crystal  space group  method  result
Sr2CrO4  Pnma  r²SCAN+U  magnetisation 0.22 T
CsErS2  P63/mmc  r²SCAN+rVV10  electron mass (in the ab plane) 0.45 m_e; electron mass (along c) 0.53 m_e
TlCu7S4  P4/n  r²SCAN  mean Bader charge (Tl) 0.64 e; mean Bader charge (Cu) 0.41 e; mean Bader charge (S) -0.88 e
SrCa2PN  P4/mmm  r²SCAN  gap slope with pressure -15.4 meV/GPa; calculated gap slope with log volume 0.97 eV; calculated least direct gap slope with log volume 0.97 eV; hydrostatic bulk modulus 62.8 GPa
Cs2HPO3  Pnma  r²SCAN  hole mass (along b) 6.6 m_e; hole mass (along c) 11 m_e
CsK2PuCl6  R3  r²SCAN+U  energy above hull 41 meV/atom; density 3.01 g/cm³
Zr3As2  Pnma  r²SCAN  mean Bader basin volume (Zr) 16.8 Å³; mean Bader basin volume (As) 25.4 Å³
Re2C  P63/mmc  r²SCAN  mean Bader charge (Re) 0.59 e; mean Bader charge (C) -1.17 e